Calculated properties

Within r2SCAN on HSE06 geometries, a nearest-neighbor Ge_Y–N_O pair in cubic Y2O3 (charge -1, spin 1/2, on the Y site with 6 O at a mean 2.28 Å, about C1 symmetry, nucleus: Y with 5 O at 2.24 to 2.35 Å and 1 N at 2.30 Å, 3.64 Å from the atom with the most spin) (remark: this charge is never the stable one; the isotropic part lacks core polarization) is found to have a ⁸⁹Y isotropic hyperfine coupling constant of -15.7 MHz and an axial component b of the ⁸⁹Y hyperfine tensor (where A∥ = a + 2b) of -1.06 MHz.